With r²SCAN, we obtain for a neutral C vacancy in 8H-SiC (P63mc) (site 2b at 1/3 2/3 0.22, C-rich) an E_form of 4.91 eV.

Calculations on a neutral Mo vacancy in MoCoB (Pnma, orthorhombic) (Mo-rich conditions) with r²SCAN (remark: ends as Co on Mo's site beside a vacancy of Co) yield an E_form of 3.60 eV.

Calculations on a neutral Sn vacancy in Ag2MgSnS4 (P-42m, tetragonal) (Sn-rich conditions) with r²SCAN yield an E_form of 4.56 eV.

With r²SCAN, we obtain for a neutral In vacancy in Ni2In3 (P-3m1, trigonal) (Wyckoff position 2d (1/3, 2/3, 0.65), In-rich conditions) (remark: ends as Ni on In's site beside a vacancy of Ni) an E_form of 1.66 eV.